DFT results

Within GGA-PBE, Ba2TiMnSb4 in I-4m2 (+0.75% shear strain between [110] and [001]) (remark: doubtful) is found to have an average nearest-neighbor distance of 3.052 Å, a shortest Sb–neighbor distance in the first coordination shell of 2.757 Å and a longest Sb bond length in the first coordination shell of 3.149 Å.
orthorhombic platinum monosilicide in Pnma (+3% uniaxial deformation along [100], cell otherwise fixed) was studied in GGA-PBE, where its average nearest-neighbor distance equals 2.450 Å, its shortest Si–neighbor distance in the first coordination shell equals 2.450 Å and its longest Si bond length in the first coordination shell equals 2.929 Å.
Within rev-vdW-DF2, MoTiSe3Te in P2_1/m (at the lattice parameters of HfTiSe3Te) is found to have an average nearest-neighbor distance of 2.617 Å and a ⟨d⟩ from the Mo site to its 6 NNs of 2.713 Å.
Within GGA-PBEsol, PdCuNiSn in F-43m (at the lattice parameters of AgCuNiSn) is found to have an average nearest-neighbor distance of 2.686 Å and a ⟨d⟩ from the Pd site to its 8 NNs of 2.686 Å.
Zr3Fe6Sn2C in P-3m1 (at the lattice parameters of Ti3Fe6Sn2C) was studied in GGA-PBEsol, where its average nearest-neighbor distance equals 2.350 Å and its avg. 1NN shell distance (Zr site) equals 2.668 Å.
ordered Si0.5Ge0.5 in Cm (+3% uniaxial deformation along [100], cell otherwise fixed) was studied in LDA, where its average nearest-neighbor distance equals 2.386 Å, its shortest Si–neighbor distance in the first coordination shell equals 2.343 Å and its longest Si bond length in the first coordination shell equals 2.444 Å.
Within GGA-PBE, Si2CGe in Cm (-3.6% (010) biaxial strain, out-of-plane dimension fixed) is found to have an average nearest-neighbor distance of 1.992 Å, a shortest C–neighbor distance in the first coordination shell of 1.872 Å and a longest C bond length in the first coordination shell of 1.977 Å.
Within GGA-PBEsol, HfZr2NbN4 in Cmmm (+2.25% (001) biaxial strain, out-of-plane dimension fixed) is found to have an average nearest-neighbor distance of 2.261 Å, a shortest Nb–neighbor distance in the first coordination shell of 2.306 Å and a longest Nb bond length in the first coordination shell of 2.340 Å.